First-principles data

Q: What does rev-vdW-DF2 give for LiBaSrPt3 [R3m]?
A: The density is 11.03 g cm⁻³, the energy above the lowest-energy combination of other phases is 31 meV/atom and the density of states at the Fermi level is 0.62 per eV per atom.

Q: What does r2SCAN meta-GGA give for Sr4ZrRu3O12 [P21/c]?
A: The density is 6.20 g cm⁻³, the energy above the lowest-energy combination of other phases is -2 meV/atom and the density of states at the Fermi level is 0.25 per eV per atom.

Q: What does r2SCAN meta-GGA give for LuLi3P2 [P-3m1]?
A: The density is 4.62 g cm⁻³, the energy above the lowest-energy combination of other phases is 7 meV/atom and the cohesion energy is 3.76 eV/atom.

Q: What does r2SCAN+rVV10 give for SnSb2Te4 [R3m]?
A: The density is 6.34 g cm⁻³, the energy above the lowest-energy combination of other phases is 8 meV/atom, the cohesion energy is 2.89 eV/atom and the density of states at the Fermi level is 0.02 per eV per atom.
As measured, SnSb2Te4 (trigonal, R-3m) has a density of 6.493 g/cm³ (calculated from lattice parameters).

Q: What does r2SCAN+U+rVV10 give for VCl3 [C2/c]?
A: The density is 2.73 g cm⁻³ and the energy above the lowest-energy combination of other phases is 40 meV/atom.
Measurements on VCl3 (R-3) find a density of 2.82 g/cm³ (293 K, pyknometry).

Task: estimate the r2SCAN+D4 result for AcTeBr [P4/nmm].
Answer: density 7.30 g cm⁻³ and energy above the lowest-energy combination of other phases -2 meV/atom

Q: What does DFT (PBE) give for BiCaLi [Pnma]?
A: The density is 5.37 g cm⁻³, the energy above the lowest-energy combination of other phases is -99 meV/atom and the cohesion energy is 2.84 eV/atom.

Task: estimate the r2SCAN meta-GGA result for AlAsO4 [P2/c].
Answer: density 5.22 g cm⁻³ and cohesion energy 5.11 eV/atom
Experiment gives AlAsO4 (trigonal, P3121) a density of 3.36 g/cm³ (293 K, X-ray density).

Task: estimate the r2SCAN meta-GGA result for ZnBe2N2 [P-3m1].
Answer: density 4.83 g cm⁻³, energy above the lowest-energy combination of other phases 89 meV/atom and cohesion energy 4.46 eV/atom

Task: estimate the r2SCAN+rVV10 result for cubic CuCs2SbCl6.
Answer: density 4.02 g cm⁻³, energy above the lowest-energy combination of other phases 17 meV/atom and cohesion energy 3.20 eV/atom

Q: What does r2SCAN meta-GGA give for rhombohedral NiLaO3?
A: The density is 7.24 g cm⁻³, the energy above the lowest-energy combination of other phases is -74 meV/atom and the cohesion energy is 5.91 eV/atom.
Measurements on it find a density of 7.219 g/cm³ (rhombohedral).

Task: estimate the r2SCAN meta-GGA result for NiGdP [P-6m2].
Answer: density 7.91 g cm⁻³, cohesion energy 5.31 eV/atom and density of states at the Fermi level 0.36 per eV per atom

Task: estimate the r2SCAN meta-GGA result for YNi4Si2 [I4/mcm].
Answer: density 6.81 g cm⁻³, energy above the lowest-energy combination of other phases 81 meV/atom, cohesion energy 5.19 eV/atom and density of states at the Fermi level 0.54 per eV per atom

Task: estimate the r2SCAN meta-GGA result for EuOBr [P4/nmm].
Answer: density 6.35 g cm⁻³, energy above the lowest-energy combination of other phases -96 meV/atom, cohesion energy 4.81 eV/atom and density of states at the Fermi level 0.27 per eV per atom
In experiments on it, the density is 6.67 g/cm³.

Task: estimate the DFT (PBE) result for AgPO3 [I-4].
Answer: density 2.43 g cm⁻³ and cohesion energy 4.58 eV/atom

Q: What does r2SCAN+rVV10 give for ZrOCl2 [P63/mmc]?
A: The density is 3.97 g cm⁻³, the energy above the lowest-energy combination of other phases is 90 meV/atom and the cohesion energy is 5.55 eV/atom.